Calculated properties

| Formula | Case | Theory | Remark | Removal energy (at the easiest site found, with any ligands taken from the surface) [eV] |
|---|---|---|---|---|
| bare 2×2-reconstructed Si(111) containing adatoms and rest atoms, following hydrogen adsorption to 3.9 × 10¹⁴ cm⁻² | removal of one surface atom as SiH(g), in-plane supercell area: 1.53 nm2 | rev-vdW-DF2//r2SCAN+rVV10 | not checked against measurements; an upper bound | 4.79 |